## cubic Sc2O3 [Ia-3], Ni on Sc's site, on the 8a site with 6 O neighbours at a mean 2.12 Å
r2SCAN with HSE06 band edges results
remark: such peaks were too low in GaN; this method missed its lab check on levels
PL peak position for radiative electron capture by the 0 charge state: 2.61 eV